Calculated properties

## PF₃* on CsCl-structured RuSi(110), Ru/Si-terminated, precovered with 12.3 Si nm⁻², slab cell with a surface area of 0.97 nm²
r2SCAN+rVV10//rev-vdW-DF2 results
remark: the same calculation in rev-vdW-DF2 missed its lab check on clean surfaces
E_ads (negative if bound): -0.75 eV
change in adsorption energy relative to the clean surface (positive = weaker binding): 1.14 eV